Simulation summary

| Compound | Symmetry | Case | Functional | Volume [Å³/atom] |
|---|---|---|---|---|
| monoclinic AuO2Pd | #12 | no spin | r²SCAN | 14 |